| Formula | Space group | System | Functional | Remark | Result | lab value |
|---|---|---|---|---|---|---|
| Nb4SbSe8 | F-43m | (001) surface, 15.8 Å film | r²SCAN+D3(BJ) | - | electronic density of states near the Fermi level (within about 0.2 eV) 0.419 states/eV per atom | - |
| IrCo4Pt intermetallic | #164 | - | HSE | - | magnetic moment per atom 1.47 μ_B/atom | - |
| NbW3S3Se5 | #156 | - | r²SCAN+D3(BJ) | - | electronic density of states near the Fermi level (within about 0.4 eV) 0.244 states/eV per atom | - |
| V5Ru2 intermetallic | #12 | - | r²SCAN+SOC | - | electronic density of states near the Fermi level (within about 0.2 eV) 0.620 states/eV per atom | - |
| Pb3CdSeTe3(010) | #8 | 6.6-Å-thick slab | HSE | - | computed lowest direct band-gap energy E_dir 1.063 eV | - |
| Ta3WMo2 intermetallic | #123 | (101) face, 12.1-Å-thick slab | r²SCAN | - | work function 3.83 eV | - |
| yttrium niobium germanide YNb2Ge2 | #69 | - | GGA-PBEsol | doubtful: it relaxed to a cell whose proportions differ from the given one's by over 8% | atomic volume 19.0 Å3/atom | - |
| α-tin selenide | - | two-dimensional (2D) nanosheet, 1 monolayer | rev-vdW-DF2 | - | cleavage energy 0.49 J/m2 | - |
| NbWSi3C5 | #156 | - | N12 | - | electronic density of states near the Fermi level (within about 0.4 eV) 0.312 states/eV per atom | - |
| In4GaAs5 | I-4m2 | - | HSE03 | - | computed widest band gap in the vicinity of the Fermi level 0.302 eV; computed HOMO-LUMO energy gap ΔEHL 0.302 eV | Ga0.2In0.8As (alloy, F-43m): band gap 0.51 eV (film, 300 K, direct, epitaxial single crystal on (100) GaAs, n = 1e17 to 1e18 cm-3, electroreflectance) |
| Cd7Se6Te | #160 | neutral Se monovacancy (site 1 of 6), 42-atom supercell, referenced to the pure elements | GGA-PBEsol | - | defect formation enthalpy ΔHf 2.58 eV | - |
| NaGaSi | P63/mmc | - | r²SCAN+D3(BJ) | - | formation energy from the elements -0.13 eV/atom | - |